Simulation summary

formula & symmetry & case & functional & remark & result \\
\hline
Ge7 Se1 Te6 & R3, #146 & neutral antisite Se on the Te sublattice (SeTe) (site 1 of 2), 28-atom supercell, referenced to the pure elements & DFT (LDA) & doubtful: it includes the strain energy of another functional's geometry & energy of formation -0.1 eV \\
C1 N2 Nb2 W1(010) slab & Amm2, #38 & film 17.7 angstroms in thickness & DFT-PBE & - & work function Φ 3.8 eV \\
YScInN3 & P3m1 & (11-20) surface, 8.4 Å film & revPBE & doubtful: it includes the strain energy of another functional's geometry & surface energy γ 1.9 J m-2 \\
ordered NaIn$_{0.5}$Ga$_{1.5}$O$_{3}$ & - & free-standing 2D crystal & HSEsol & doubtful & valence band maximum below the vacuum level 4.8 eV \\
Ga2AlAsSb2 & P3m1 & Ge substituting for Sb (next to 3 Al and 1 Ga), 1 in 8 & optB88-vdW & doubtful: it includes the strain energy of another functional's geometry & substitutional energy 0.6 eV \\
C1 Si3 & P$\bar{4}$m2, #115 & C-site B (BC), 1 out of 8 & GFN1-xTB (tight binding) & - & DOS within ~0.4 eV of E$_{F}$ 0.195 states/eV per atom \\
WTe2 & - & Sc substituting for W in a sheet, 1 in 12 & DFT (LDA) & - & unit-cell parameter a 3.476 angstrom; out-of-plane distance between the outermost atoms 3.692 angstrom; average distance from the dopant site to its 6 nearest neighbors 2.791 angstrom; ΔA$_{atom}$/A$_{atom}$ 0.856 % \\
Cu1 S4 Ti2 & I4$_{1}$/amd, #141 & Ti-site Zr (ZrTi), 1 out of 8 & DFT-PBE & doubtful & DOS within ~0.4 eV of E$_{F}$ 0.450 states/eV per atom \\